r2SCAN+rVV10 predicts that PrIn2Cl5 (space group Pnma) has a number of electrons in occupied 5d states per Pr atom of 1.6, a number of electrons in occupied 5s states per In atom of 1.9, a normalized first moment of the occupied In 5s projected density of states about the VBM of -2.35 eV, a number of electrons in occupied 5p states per In atom of 0.8, a number of electrons in occupied 3p states per Cl atom of 5.4 and a normalized first moment of the occupied Cl 3p projected density of states about the VBM of -3.37 eV.

r2SCAN+U predicts that Sr2CrRuO6 (space group C2/m) has a V$_{zz}$ at the Sr nucleus of -1.27 ×10²¹ V/m², an EFG asymmetry parameter η at the Sr site of 0.52, an abs(C$_{Q}$) for Sr of 9.40 MHz, a highest Sr NQR frequency of 1.53 MHz, a V$_{zz}$ at the Cr nucleus of -0.20 ×10²¹ V/m² and an EFG asymmetry parameter η at the Cr site of 0.75.

r2SCAN+U gives orthorhombic MgFeCrO$_{4}$ (space group Imma) a shear elastic modulus of 75.3 GPa, a modulus of elasticity in tension of 198 GPa, a Poisson coefficient of 0.32, a mass density of 4.39 g/cm3, a bulk modulus of 180 GPa and a universal anisotropy of 0.54.

r2SCAN gives orthorhombic Mo$_{3}$Rh$_{5}$ (space group Cmmm) an avg. Bader vol. (Mo) of 13.1 Å^3 and an avg. Bader vol. (Rh) of 15.0 Å^3.

r2SCAN+rVV10 predicts that tetragonal CaBi$_{2}$ (space group I4$_{1}$/amd) has a compression modulus of 43 GPa.

r2SCAN gives trigonal Ti$_{3}$Au$_{4}$Al$_{2}$ (space group P$\bar{3}$m1) a DOS(E$_{F}$) of 0.43 per eV per atom.

r2SCAN predicts that tetragonal La$_{3}$Ga$_{2}$Ge$_{3}$ (space group I4cm) has a bare plasma frequency ω$_{pl}$ of 2.00 eV, a √⟨v_F²⟩ of 2.69 ×10⁵ m/s, a λ × ρ$_{0}$ of 36.5 ×10⁻¹⁶ Ω m², a smallest principal plasma frequency of 1.83 eV, a maximum plasma frequency of 2.30 eV and a figure of merit ρλ along the optimal transport axis of 28.8 ×10⁻¹⁶ Ω m².

r2SCAN predicts that Mn2WGe (space group Pmmm) has a magnitude of the Mn spin magnetic moment with spin-orbit coupling of 2.95 Bohr magnetons.

r2SCAN+rVV10 gives monoclinic Sb$_{2}$O$_{2}$(CO$_{3}$) (space group Cm) a volume per atom of 14.1 Å^3/atom.

r2SCAN gives orthorhombic CsTl$_{2}$AsO$_{4}$ (space group Imm2) a hole effective mass along b of 0.63 mₑ, an effective hole mass along the crystallographic c axis of 1.8 mₑ and an a-axis hole mass m$_{h}$,a of 6.3 mₑ.

r2SCAN+U gives KFeCrF6 (space group C2/c) an average spin moment m$_{s}$ per Fe site including the moments it induces of 4 Bohr magnetons and an average spin moment m$_{s}$ per Cr site including the moments it induces of 3 Bohr magnetons.

r2SCAN predicts that La2In3Ge3 (space group Pmmm) has a stiffness matrix element C$_{11}$ of 98.2 GPa, a stiffness matrix element C$_{12}$ of 48.2 GPa, a stiffness matrix element C$_{13}$ of 43.8 GPa, a stiffness matrix element C$_{22}$ of 95.4 GPa, a stiffness matrix element C$_{23}$ of 41.5 GPa and a stiffness matrix element C$_{33}$ of 108 GPa.